{"compound": "Ga2TeSe", "space_group": "R3m", "system": "sheet, 1 layer", "method": "PBE+D3(BJ)", "remark": "doubtful", "EA [eV]": 4.16}
{"compound": "CN2TiW2", "space_group": "P-6m2", "system": "(11-20) surface, 8.6 Å thick", "method": "DFT-r2SCAN", "work function Φ [eV]": 4.49}
{"compound": "Pb4Se5Sn", "space_group": "I4/mmm", "system": "(110) surface, 9.1 Å thick", "method": "DFT-PBEsol", "nearest-neighbor distance averaged over all atoms [Å]": 2.939, "film thickness measured between the outermost atomic centers [Å]": 5.973, "separation of the closest pair of atoms [Å]": 2.854}
{"compound": "cadmium difluoride (CdF2)", "space_group": "I4/mmm", "system": "-1.2% biaxial strain in the (001) plane", "experimental value": "unstrained CdF2 (Fm-3m): band gap = 8.0 eV (approximate)", "method": "HSE06@PBE", "theoretical largest energy gap near the Fermi level [eV]": 5.197, "theoretical energy of the lowest unoccupied state relative to the highest occupied state [eV]": 5.197}